* cubic scandium oxide, Sc-vacancy-assisted migration of Sc-site Mg, path: the lowest for long-range travel, charge -4: HSE06 hybrid DFT (remark: the pair may not be bound; a rival form or path lies close; not checked against measurements) lowest principal value of the saddle's elastic dipole less the ground state's orientation average (positive if it expands the crystal) -4.1 eV, middle principal value of the saddle's elastic dipole less the ground state's orientation average (positive if it expands the crystal) 4.4 eV, highest principal value of the saddle's elastic dipole less the ground state's orientation average (positive if it expands the crystal) 11.8 eV
* single O atom on free-standing 1L h-BN with a 5-7-7-5 Stone–Wales defect, TS for traversing the defect, its two faces distinct once relaxed, one named upper by convention: r2SCAN+rVV10 (remark: bonds of the sheet break open; the atom heals the defect) calculated gap between the filled and empty levels at Γ (in a periodic sheet of 72 atoms) 4.32 eV
* W (tungsten) (space group Pm-3n), Ga_{W}, most stable of the symmetry-inequivalent sites: r2SCAN meta-GGA Bader charge of Ga -0.28 e, magnetic moment of Ga 0 μB, relaxation volume -2.8 Å³, shortest Ga-W distance 2.81 Å
* monoclinic HfO2 (space group P21/c), Tc on Hf's site, charge -1, spin 1, about C1 symmetry, nucleus: Hf with 7 O at 2.04 to 2.24 Å, 3.15 Å from the atom with the most spin: r2SCAN on HSE06 geometries net spin on the atom (in its Voronoi cell) 0.002 electrons
* reaction CoH(PF3)4* + H* -> Co(PF3)4* + H2* on silicon-terminated CoSi2(111) precovered with 8.1 H/nm², supercell area of 1.49 nm²: r2SCAN+rVV10//rev-vdW-DF2 (remark: the same calculation in rev-vdW-DF2 missed its lab check on clean surfaces' barriers; the layer has a lower arrangement that the search missed; further bonds break past the saddle) activation barrier from the separately adsorbed reactants 1.45 eV
* h-boron nitride, (B_{N} + Mg_{B}) complex, at the measured lattice, charge +2, spin 1/2, about Cs symmetry, nucleus: Mg with 3 N at 2.15 to 2.18 Å and 1 B at 2.28 Å, part of the defect, 2.28 Å from the atom with the most spin: HSE06 hybrid DFT (remark: the sign means little, as η is near 1) quadrupole coupling eQVzz/h of ²⁵Mg 11.7 MHz, field-gradient asymmetry η 0.92
* Al(CH3)3 adsorbed on Al/Rh-terminated RhAl(110) precovered with 7.9 CH3 per nm², 1.01 nm² cell: rev-vdW-DF2 (remark: this method missed its lab check on clean surfaces; an adsorbed state may be short-lived; it binds differently on the clean surface) change in adsorption energy from the clean surface (positive if weaker) 0.94 eV
* MoCl5 adsorbed on low-cristobalite SiO2(101) with a surface Si–CH3 density of 4.9 nm⁻², 0.61 intact molecules per nm²: r2SCAN+rVV10 (remark: at best metastable, as a reacted form is lower in r2SCAN+rVV10) shortest nonbonded distance from adsorbate Cl to surface H 2.79 Å, largest change in Mo-Cl bond length on adsorption 0.072 Å
* otherwise H-passivated Ge(110) surface, reaction C2H4(g) → C2H4* (addition to dangling bonds; one C atom bonds to each site) at two top atoms that face each other across a trough (bare Ge and bare Ge), 1.36 nm² supercell: RPBE//r2SCAN+rVV10 (remark: not checked against measurements) adsorption energy before reaction (negative if bound) 0.06 eV, reaction energy (from the separated reactants to the product) -1.35 eV
* the reaction SiCl4* → SiCl3* + Cl* on Ru/Si-terminated CsCl-type RuSi(110) precovered with 2.1 tmm per nm², 0.97 nm² cell, tmm: trimethylenemethane: r2SCAN+rVV10//rev-vdW-DF2 (remark: the same calculation in rev-vdW-DF2 missed its lab check on clean surfaces' barriers; DFT didn't follow the whole path; the clean surface's value is doubtful) energy of the transition state less that on the clean surface, both relative to the gas 0.09 eV
* rutile tin dioxide, Ir_{Sn}, total magnetic moment 1 μB for q = +2 and 2 μB for q = +1: DD-r2SCAN transition level above valence band (+2/+1) 0.58 eV, transition level below conduction band (+2/+1) 3.40 eV
* 4H-SiC (space group P63mc), As on Si's site next to a vacancy of Si, in its lowest form at each charge: HSE06 hybrid DFT (remark: its two charges lie on unlike sites or axes; not checked against measurements) transition level above the valence band top at a hydrostatic volume change of -1.5% (-2/-3) 2.851 eV, transition level above the valence band top at a hydrostatic volume change of +1.5% (-2/-3) 2.793 eV, transition level above the valence band top at -2% biaxial strain in the (001) plane (-2/-3) 2.890 eV, transition level above the valence band top at +2% biaxial strain in the (001) plane (-2/-3) 2.591 eV, transition level above the valence band top at -1% strain under uniaxial stress along [100] in the most favourable orientation (-2/-3) 2.802 eV, transition level above the valence band top at +1% strain under uniaxial stress along [100] in the most favourable orientation (-2/-3) 2.780 eV
* amorphous 5:1:3 indium-gallium-zinc oxide, O atom (bonded to 1 In, 1 Ga and 2 Zn; 3.41 Å from the defect) at an O vacancy (charge +2; the missing O was bonded to 2 In and 2 Zn; nearest metals Zn at 1.8 Å, Zn at 2.0 Å, In at 2.4 Å, In at 2.4 Å and Ga at 3.1 Å): LAK on r2SCAN geometries (remark: such values missed their lab check; a learned potential made the glass; includes a lasting rearrangement of the glass) quadrupole coupling C_Q of ¹⁷O 1.66 MHz
* B4 zinc oxide, (In_{Zn} + Vac_{O}) complex, most stable geometry for each charge state: HSE06 hybrid DFT (remark: not checked against measurements) relaxation volume (charge +1, Fermi level at the valence band top) 3.3 Å³, relaxation volume (charge +1, Fermi level at the conduction band bottom) 5.9 Å³, slope of the formation energy with tensile biaxial strain in the (001) plane (charge +1, Fermi level at the valence band top) -37 meV/%, slope of the formation energy with tensile strain under uniaxial stress along [100] (charge +1, Fermi level at the valence band top, minimum over orientations) -16 meV/%, slope of the formation energy with tensile strain under uniaxial stress along [100] (charge +1, Fermi level at the valence band top, maximum over orientations) -8 meV/%
* adsorbate-free monoclinic WO3(001), reaction N2H4 → NHNH2* + H* (dissociative adsorption), 1.08 nm² supercell: r2SCAN+rVV10 (remark: charge probably enters the slab's conduction band, so it's sensitive to the k-mesh and method) zero-point correction to the activation barrier (from the adsorbed state) -0.19 eV, zero-point correction to the transition-state energy (relative to the separated reactants) -0.08 eV, zero-point correction to the reaction energy (from the separated reactants to the product) -0.01 eV
* reactant complex of the gas-phase oxidative addition NbCp(CO)3 + CH3OH → NbH(CH3O)Cp(CO)3, singlet state: PW6B95-D3(BJ)//ωB97X-D3(BJ) (remark: not checked against measurements) enthalpy at 298 K relative to the separated reactants -92.6 kJ/mol